Computed values

- hydroxylated anatase TiO2(001) slab with 4.7 terminally bound OH per nm² of surface, surface O atom (bonded to 2 H and Ti; donating an H bond to O; 0.4 Å above the adsorbate-free surface's top heavy atom) beside reacted MeSO3H (split into CH3O3S (on Ti) and H (on O)), coverage 0.78 per nm²: r²SCAN+rVV10 (remark: the real surface's full reconstruction is left out; other products may be lower) minimum bond distance r_min(O–H) 0.97 Å, maximum bond distance r_max(O–H) 1.00 Å, oxygen–titanium bond length 2.08 Å, H-bond distance between its own H and the accepting O atom 1.63 Å
- amorphous In-Zn oxide (In:Zn = 1:2), O atom (bonded to 1 In and 4 Zn; 2.72 Å from the defect) at an O vacancy (charge 0; the missing O was bonded to 3 Zn; nearest metals Zn at 1.5 Å, Zn at 1.7 Å, Zn at 1.7 Å, Zn at 2.9 Å and Zn at 3.2 Å): LAK on r²SCAN geometries (remark: such values missed their lab check; a learned potential made the glass) ¹⁷O quadrupole coupling C_Q (eQV_zz/h) -0.91 MHz
- TiSi2 in #63, Pt(Si) center, the lowest of the inequivalent sites: optB86b-vdW on r²SCAN geometries (remark: not checked against measurements) defect formation energy of dissolved Pt, chemical potentials fixed by bulk Pt and bulk Si -0.88 eV
- the reaction CH3OH* → CH2OH* + H* on Ir(211) precovered with 1.6 acac per nm², 1.82 nm² cell, acac: acetylacetonate: optB88-vdW//rev-vdW-DF2 (remark: the same calculation in rev-vdW-DF2 missed its lab check on clean surfaces' barriers; the layer has a lower arrangement that the search missed; the layer rearranges into a higher form than its reference, and a lower one may exist; the search may have missed a lower arrangement of the layer) E_a from the adsorbed reactant 0.71 eV, E_TS − E(separately adsorbed products) 1.17 eV
- MoBr4 + 10/3 SiH3N(CH3)2 → MoSi2 + 4/3 SiBr3N(CH3)2 + 2 CH3NCH2 + 6 H2, with MoSi2 solid and all other species gaseous: rev-vdW-DF2 (remark: this method missed its lab check, putting depositions too far uphill) reaction energy without zero-point or thermal corrections -1.45 eV, reaction free energy at 200 °C with each gas at 1 bar -4.43 eV, reaction free energy at 300 °C with each gas at 1 bar -4.94 eV, reaction free energy at 400 °C with each gas at 1 bar -5.47 eV
- TaCl5 adsorbed on fluorinated bixbyite In2O3(111), with 3.4 bridging F per nm², coverage 0.56 per nm², intact: r²SCAN+rVV10 (remark: a bond of the surface opens) Bader charge on the adsorbate (net, positive for electron loss) -0.08 e, adsorption-induced change in vacuum level, ΔE_vac 0.42 eV
- amorphous oxide of Ga and Zn in the atomic ratio 1:1, O atom (neighbours Ga at 1.89 Å (which has 4 O), Ga at 1.89 Å (4 O), Zn at 2.09 Å (5 O), Zn at 2.16 Å (4 O)), defect-free, quenched sample 5, 1 eV broadening, energy scale calibrated to ZnO's measured peak: r²SCAN with a full core hole (remark: not checked against measurements; a learned potential made the glass) cross section at the 1st of 2 maxima in the O K-edge NEXAFS spectrum 1.61 Mb, peak absorption cross section at the oxygen K edge (2nd peak out of 2) 0.45 Mb
- InP, Be(In)-Mg(In) pair, in its lowest form at each charge: DD-r²SCAN lowest eigenvalue of the elastic dipole tensor in charge state 0 (positive for lattice expansion) -8.8 eV, intermediate eigenvalue of the elastic dipole tensor in charge state 0 (positive for lattice expansion) -4.3 eV, largest principal value of the elastic dipole tensor in charge state 0 (positive for lattice expansion) -1.5 eV
- reaction Ru(cymene)(tmm)* → Ru(cyclo[C(C(CH3)2)CHCHC(CH3)CHCH])(tmm)* + H* on Ru(0001) precovered with 5.0 O per nm², 1.59 nm² cell, cymene: p-cymene, tmm: trimethylenemethane: harmonic transition-state theory on rev-vdW-DF2 (remark: this method missed its lab check on clean surfaces' barriers; any barrier to entering the layer is left out; may be too fast, as any rise to the separated fragments isn't counted) log10 of the reactive sticking coefficient at 300 °C, neglecting site blocking by the layer 0.0
- Ta2N in #164, freestanding [10-10]-oriented nanowire, 0.62 nm in diameter,, 12 atoms per repeat, as Ta8N4, 300 K, current along the wire: PBEsol on rescaled r²SCAN geometries (remark: not checked against measurements; another spin state competes) ballistic conductance at E − E_F = -0.2 eV 0.702 G₀, ballistic conductance at E − E_F = -0.1 eV 2.46 G₀, ballistic conductance at E − E_F = +0.1 eV 3.72 G₀, ballistic conductance at E − E_F = +0.2 eV 3.40 G₀
- sphalerite (ZnS), Ti(Zn) center, net spin 0 μB at charge +2 and 1 μB at charge +1: r²SCAN (remark: such barriers missed their lab check, and real ones can be far lower) Marcus barrier height for electron trapping at the defect with charge +2 2.01 eV, classical hole-capture energy barrier from the crossing of the configuration-coordinate curves, initial charge +1 0.02 eV, Marcus hole-capture barrier, q = +1 0.01 eV
- amorphous Ga2O3, O atom (bonded to 3 Ga at 1.87 to 2.05 Å), defect-free, quenched sample 5: LAK on r²SCAN geometries (remark: such values missed their lab check; a learned potential made the glass) ¹⁷O quadrupole coupling C_Q (eQV_zz/h) -4.03 MHz
- 4H-SiC, Ru(i) center, 4H polytype, charge -1, spin 1/2, about C1 symmetry, nucleus: Si with 3 C at 1.85 to 1.96 Å and 1 Ru at 2.16 Å, 2.16 Å from the atom with the most spin: PBEsol on HSE06 geometries Voronoi spin population of the atom 0.038 electrons
- PdSi in #62, self-supporting film (orientation (100), thickness 0.56 nm), 8 atomic layers, both faces Si-terminated and cut 0.97 Å above the next Pd layer: PBEsol on rescaled r²SCAN geometries (remark: this method missed its lab check on elements' work functions) WF 5.01 eV
- vanadium on Mo's site beside O on Te's site in free-standing monolayer 2H-MoTe2: dielectric-dependent range-separated hybrid r²SCAN (remark: a charge is only barely stable) q_max (stable charge states) 1 e, minimum stable defect charge q_min -1 e
- Sn on Ga's site with added H near the interface of amorphous Al2O3 on β-Ga2O3(-201), 0.5 Å into the β-Ga2O3 from interface 1: TASK (remark: one site in one model; shallow levels aren't counted; includes a wider rearrangement of the stack) thermodynamically stable charge state with Fermi level at the valence band edge of β-Ga2O3 2 e, lowest-formation-energy charge state, E_F at CBM of β-Ga2O3 0.00 e